Formula	Case	Method	Remark	Result
amorphous SiO2 with 4.1 OH/nm²	reaction [C4H9O3P]H* + Hf(NMe2)4 → [C4H9O3P]Hf(NMe2)3* + HNMe2 (Hf(NMe2)4 = tetrakis(dimethylamido)hafnium) at a full inhibitor layer of butylphosphonic acid (bound by BuPO3H2 + OH* → PC4H10O3* + H2O; 3.4 per nm²), less one molecule per cell,, surface cell area 1.45 nm², p = 10 Pa	transition-state theory on ωB97M-V//r2SCAN+rVV10	not checked against measurements; a chelated product may be lower; an upper limit; one patch of a glass that a learned potential made; the slab has a lower form; with estimated vibrations	−kB d ln k_des/d(1/T) of the gaseous product at 250 °C 1.03 eV; log10 of the first-order rate constant for desorption of the gaseous product in s⁻¹ at 250 °C 6.9
amorphous WO3, OH coverage 4.1 nm⁻² (native WOx model)	reaction O-H* + Ru(EtCp)(NC4H4) → O-Ru(EtCp)* + pyrrole (Ru(EtCp)(NC4H4) = (ethylcyclopentadienyl)(pyrrolyl)ruthenium), surface cell area 1.46 nm², p = 10 Pa	transition-state theory on r2SCAN+rVV10	not checked against measurements; one patch of a glass that a learned potential made	−kB d ln k_des/d(1/T) of the gaseous product at 250 °C 0.78 eV; log10 of the attempt frequency for desorption of the volatile product in s⁻¹ at 250 °C 17.7; log10 of the first-order rate constant for desorption of the gaseous product in s⁻¹ at 250 °C 10.1
amorphous Si2N2O with 1.7 NH2, 3.4 OH and 3.4 NH per nm²	reaction Ru(tmm)(CO)3 → Ru(tmm)(CO)2* + CO (Ru(tmm)(CO)3 = tricarbonyl(trimethylenemethane)ruthenium) at a full inhibitor layer of (dimethylamino)trimethylsilane (bound by SiMe3(NMe2) + H* → SiC3H9* + C2H7N; 2.5 per nm²), 1.18 nm² cell, gas at 10 Pa	transition-state theory on optB88-vdW//r2SCAN+rVV10	not checked against measurements; a spectator ligand has slipped on or left its metal; its edge-sharing tetrahedra may be unusually reactive; one patch of a glass that a learned potential made; the slab has a lower form; with estimated vibrations	−kB d ln k_des/d(1/T) of the gaseous product at 250 °C 0.14 eV; log10 of the first-order rate constant for desorption of the gaseous product in s⁻¹ at 250 °C 12.0
a-Si3N4 with 4.3 NH2/nm² and 4.3 NH/nm²	reaction N-H* + Ru(EtCp)(NC4H4) → N-Ru(EtCp)* + pyrrole (Ru(EtCp)(NC4H4) = (ethylcyclopentadienyl)(pyrrolyl)ruthenium), surface cell area 1.16 nm², p = 10 Pa	transition-state theory on ωB97M-V//r2SCAN+rVV10	not checked against measurements; its edge-sharing tetrahedra may be unusually reactive; one patch of a glass that a learned potential made; the slab has a lower form	−kB d ln k_des/d(1/T) of the gaseous product at 250 °C 1.13 eV; log10 of the first-order rate constant for desorption of the gaseous product in s⁻¹ at 250 °C 7.8